Crystal; Space group; Functional; Remark; Formation energy [eV per atom]
Ag4Cu5; P3m1; SevenNet-l3i5 (machine-learned potential); -; 0.09
tetragonal cadmium mercury zinc sulfide CdHgZn2S4; I-4; PBEsol; -; -0.60
trigonal Hf4S3Se4Te; P3m1; r2SCAN; doubtful: it includes the strain energy of another functional's geometry; -1.57
orthorhombic Sc-Hf-Zr compound Sc3Hf4Zr4; Immm; PET-OMat-S (machine-learned potential); -; 0.05
orthorhombic Ir-Rh-Al compound Ir3RhAl12; Imm2; r2SCAN; -; -0.75
tetragonal Zr-Ni-Ga compound Zr4NiGa; P4/mcc; HSE06; -; -0.37
Rb2LaOsO6; Fm-3m; MACE-MPA-0 (machine-learned potential); -; -2.05
monoclinic tantalum niobium arsenide TaNbAs4; P2/m; PET-OMat-S (machine-learned potential); -; -0.45